Q: What does DFT-r2SCAN give for HfZr8 [I4/mmm, tetragonal]?
A: The DOS at E_F with SOC is 1.44 per eV per atom and the atomization energy per atom with SOC is 5.57 eV/atom.

Task: estimate the DFT-r2SCAN result for Gd2Ge2O7 [P1].
Answer: average Bader charge of Gd 2.24 e, average Bader charge of Ge 2.44 e and average Bader charge of O -1.34 e

Task: estimate the DFT-r2SCAN result for Ba2CaPd2 [Immm, orthorhombic].
Answer: bare conduction-electron plasma energy E_p 2.89 eV, lowest principal unscreened plasma frequency 2.47 eV, ħω of the lowest plasmon 5.35 eV, negative of the ratio of the real to the imaginary part of the permittivity at 633 nm 0.08, solar absorptivity of the opaque material 50 % and visible light transmittance of a 10 nm film 41 %

Q: What does DFT-r2SCAN give for Sc5Mg4 [I4/mmm]?
A: The magnetic moment per atom is 0.00 μ_B/atom.

Q: What does r²SCAN+U shifted to the HSE06 gap give for Sr2MnNpO6 [P21/c, monoclinic]?
A: The refractive index at 589 nm for light polarized at 25° to a is 2.57, the refractive index at 60° from [001] at a wavelength of 589 nm is 2.59 and the refractive index n along [010] at λ = 589 nm is 2.59.

Task: estimate the DFT-r2SCAN result for V2IrB2 [Pnnm, orthorhombic].
Answer: modulus of rigidity (G) 153 GPa, elastic modulus 393 GPa, ν 0.28, ρ_calc 10.4 g/cm^3, B 291 GPa and A^U 2.1

Q: What does DFT-r2SCAN give for SrCaMg2Sn2 [P3m1, trigonal]?
A: The Sn 5s orbital occupancy per atom is 1.7, the tin 5s band centre (filled states only, Fermi level at zero) is -7.53 eV, the Sn 5p orbital occupancy per atom is 4.4 and the tin 5p band centre (filled states only, Fermi level at zero) is -2.03 eV.

Q: What does DFT-r2SCAN give for TaVMo14 [Cmmm, orthorhombic]?
A: The first-neighbor distance r(Mo–Mo) is 2.71 Å, the Ta–Mo nearest-neighbor distance is 2.73 Å and the V–Mo nearest-neighbor distance is 2.73 Å.

Task: estimate the r²SCAN+rVV10 result for Co2VTe3 [P21/m, monoclinic].
Answer: Co 3d orbital occupancy per atom 7.9, cobalt 3d band centre (filled states only, Fermi level at zero) -2.22 eV, V 3d orbital occupancy per atom 3.9, vanadium 3d band centre (filled states only, Fermi level at zero) -2.19 eV, Te 5s orbital occupancy per atom 1.8 and tellurium 5s band centre (filled states only, Fermi level at zero) -11.81 eV

Task: estimate the r²SCAN+rVV10 result for Cs2TlMgCl5 [Immm, orthorhombic].
Answer: electric field gradient (EFG) V_zz at magnesium nuclei 0.041 ×10²¹ V/m², asymmetry parameter of the electric field gradient at Mg 0.45, Mg NQCC (absolute value) 0.195 MHz and highest NQR transition frequency for Mg 0.057 MHz

Task: estimate the r²SCAN+rVV10 result for Zr4CTe5 [C2/m, monoclinic].
Answer: single-crystal elastic constant C46 0.1 GPa

Q: What does DFT-r2SCAN give for La8NiCu2 [C2/m, monoclinic]?
A: The average Bader charge of La is 0.64 e, the average Bader charge of Ni is -1.78 e and the average Bader charge of Cu is -1.67 e.

Task: estimate the DFT-r2SCAN result for Ti4Zn3Ga [Pmmm, orthorhombic].
Answer: Ti–Zn nearest-neighbor distance 2.77 Å and Ti–Ga nearest-neighbor distance 2.79 Å

Task: estimate the r²SCAN + SOC result for CsLaO2 [P63/mmc].
Answer: spin-splitting energy ΔE (VB) 0.00 meV, spin-splitting parameter α of the valence band 0.00 eV Å, spin splitting Δ_CB 0.00 meV and conduction-band spin-splitting coefficient α 0.00 eV Å

Task: estimate the DFT-r2SCAN result for Sc3Ir2 [P-3m1, trigonal].
Answer: calculated energy gap 0.00 eV

Task: estimate the DFT-r2SCAN result for Sc2Al2Ge2C [I4/mmm, tetragonal].
Answer: absorptive part of the interband relative permittivity at 3 eV 15 and absorptive part of the interband relative permittivity at 5 eV 9.4

Q: What does DFT-r2SCAN give for Ni5B3 [I4/mcm] (remark: metallic, and in good metals electrons carry most of the heat)?
A: The B/G ratio is 2.77, the speed of longitudinal sound waves is 7.07 km s⁻¹, the shear-wave speed c_s is 3.49 km s⁻¹, the mean sound velocity v_m is 3.92 km s⁻¹, the Debye temperature (Θ_D) is 573 K and the minimum lattice thermal conductivity κ_min is 1.9 W/(m K).

Q: What does r²SCAN+U give for SnWF6 [C2/c, monoclinic]?
A: The average Bader charge of Sn is 1.69 e, the average Bader charge of W is 2.75 e and the average Bader charge of F is -0.74 e.

Q: What does r²SCAN+U give for SrMnF4 [Cmc21, orthorhombic]?
A: The formation energy relative to the convex hull is 39 meV/atom and the ρ_calc is 4.12 g/cm^3.

Task: estimate the DFT-r2SCAN result for SrPd3Si [Imma, orthorhombic].
Answer: worst-axis ρ_0λ 24.8 ×10⁻¹⁶ Ω m²

Q: What does DFT-r2SCAN give for InTiSe2 [P-6m2, hexagonal]?
A: The reflection dip wavelength λ_dip is 440 nm and the reflectivity at the dip wavelength is 25 %.

Task: estimate the DFT-r2SCAN result for Nb14RhIr [Cmmm, orthorhombic].
Answer: average Bader charge of Nb 0.23 e, average Bader charge of Rh -1.34 e and average Bader charge of Ir -1.83 e

Q: What does DFT-r2SCAN give for La3Ni4Ge2Si2 [Immm]?
A: The modulus of rigidity (G) is 39.7 GPa, the elastic modulus is 106 GPa, the ν is 0.33, the ρ_calc is 6.83 g/cm^3, the B is 106 GPa and the A^U is 0.28.

Task: estimate the DFT-r2SCAN result for LuRuB4 [Pbam, orthorhombic].
Answer: Ru NQCC (absolute value) 55.1 MHz and highest NQR transition frequency for Ru 15.7 MHz